| crystal | space group | case | method | remark | result |
|---|---|---|---|---|---|
| (110)-oriented B2 CoAl surface | - | - | RPBE | - | E_ads(H) from RPBE -0.59 eV; RPBE adsorption energy of CO -1.88 eV; relative adsorption energy E_ad(H) − E_ad(CO) at the RPBE level 1.29 eV |
| (11-21)-oriented HoRhIn surface | P-62m, No. 189 | - | RPBE | - | E_ads(H) from RPBE -0.35 eV; RPBE adsorption energy of OH -1.44 eV; relative adsorption energy E_ad(H) − E_ad(OH) at the RPBE level 1.09 eV |
| La4Ni3RuSi4 | Pmm2 | (112) surface, slab: large | RPBE | - | E_ads(H) from RPBE -0.52 eV; RPBE adsorption energy of CO -1.95 eV; relative adsorption energy E_ad(H) − E_ad(CO) at the RPBE level 1.43 eV |
| (0001)-oriented HfZn3 surface | P6_3/mmc, No. 194 | slab: large | RPBE | - | E_ads(H) from RPBE -0.36 eV; RPBE adsorption energy of OH -1.81 eV; relative adsorption energy E_ad(H) − E_ad(OH) at the RPBE level 1.45 eV |
| (110)-oriented Ti2Cu3 surface | I4/mmm, No. 139 | - | RPBE | - | E_ads(H) from RPBE -0.79 eV |
| (010)-oriented Mn5Ga surface | Cmmm, No. 65 | - | RPBE | relaxed again to a c axis 7% shorter than its try's | E_ads(H) from RPBE -0.43 eV; RPBE adsorption energy of OH -0.98 eV; relative adsorption energy E_ad(H) − E_ad(OH) at the RPBE level 0.55 eV |
| Zr8O2N3 | C2/m, No. 12 | - | RPBE | - | E_ads(H) from RPBE -1.19 eV |
| (20-1)-oriented Ir2Ga5 surface | C2/c, No. 15 | - | RPBE | - | E_ads(H) from RPBE -0.227 eV; RPBE adsorption energy of CO -1.52 eV; relative adsorption energy E_ad(H) − E_ad(CO) at the RPBE level 1.29 eV |
| (012)-oriented Fe3CoB4 surface | Pm, No. 6 | - | RPBE | - | E_ads(H) from RPBE -0.252 eV; RPBE adsorption energy of CO -1.32 eV; relative adsorption energy E_ad(H) − E_ad(CO) at the RPBE level 1.06 eV |
| (010)-oriented Cu2Au surface | Cmcm, No. 63 | - | RPBE | - | E_ads(H) from RPBE 0.26 eV; RPBE adsorption energy of OH 0.77 eV; relative adsorption energy E_ad(H) − E_ad(OH) at the RPBE level -0.50 eV |
| (001)-oriented ZrPt5As surface | P4/mmm, No. 123 | - | RPBE | - | E_ads(H) from RPBE -0.21 eV; E_ads(O) from RPBE 1.97 eV; hydrogen adsorption energy minus oxygen adsorption energy calculated with the RPBE functional -2.18 eV |
| (010)-oriented AgMgInSe3 surface | Cm, No. 8 | - | RPBE | relaxed again to a volume 9% larger than its try's | E_ads(H) from RPBE 1.15 eV |
| (11-20)-oriented GdCo3B2 surface | P6/mmm, No. 191 | slab: large | RPBE | - | E_ads(H) from RPBE -1.093 eV |
| (001)-oriented ordered Sr0.5Ca0.5Cu surface | Pmma, No. 51 | - | RPBE | - | E_ads(H) from RPBE -0.156 eV; RPBE adsorption energy of CO -0.81 eV; relative adsorption energy E_ad(H) − E_ad(CO) at the RPBE level 0.65 eV |
| ScTiO | P4/nmm | (001) surface | RPBE | - | E_ads(H) from RPBE -0.16 eV; E_ads(N) from RPBE -1.12 eV; hydrogen adsorption energy minus nitrogen adsorption energy calculated with the RPBE functional 0.96 eV |
| (111)-oriented L12 Ni3Pt surface | Pm-3m, No. 221 | - | RPBE | - | E_ads(H) from RPBE -0.38 eV; RPBE adsorption energy of OH 0.13 eV; relative adsorption energy E_ad(H) − E_ad(OH) at the RPBE level -0.50 eV |
| (10-110)-oriented TlHf5N4 surface | R-3m, No. 166 | - | RPBE | - | E_ads(H) from RPBE -0.49 eV; RPBE adsorption energy of OH -1.642 eV; relative adsorption energy E_ad(H) − E_ad(OH) at the RPBE level 1.15 eV |
| (121)-oriented Zr2In3 surface | P4/m, No. 83 | - | RPBE | - | E_ads(H) from RPBE -0.65 eV; RPBE adsorption energy of OH -1.489 eV; relative adsorption energy E_ad(H) − E_ad(OH) at the RPBE level 0.84 eV |
| (100)-oriented C8F8 surface | I4_1/a, No. 88 | - | RPBE | - | E_ads(H) from RPBE 0.99 eV |
| (112)-oriented LiMnZn6 surface | P4/mmm, No. 123 | - | RPBE | - | E_ads(H) from RPBE 0.34 eV; RPBE adsorption energy of OH -0.21 eV; relative adsorption energy E_ad(H) − E_ad(OH) at the RPBE level 0.55 eV |
| (100)-oriented Y4CoSe3 surface | Pm-3m, No. 221 | - | RPBE | - | E_ads(H) from RPBE -0.87 eV; RPBE adsorption energy of OH -1.43 eV; relative adsorption energy E_ad(H) − E_ad(OH) at the RPBE level 0.56 eV |
| SrMg5 | P6_3/mmc, No. 194 | - | RPBE | - | E_ads(H) from RPBE -0.52 eV; E_ads(O) from RPBE -2.25 eV; hydrogen adsorption energy minus oxygen adsorption energy calculated with the RPBE functional 1.72 eV |
| (31-1)-oriented Zr4Zn2O surface | C2/m, No. 12 | - | RPBE | - | E_ads(H) from RPBE -0.98 eV |
| (010)-oriented Ca7In3O2 surface | Cmmm, No. 65 | - | RPBE | - | E_ads(H) from RPBE -0.60 eV |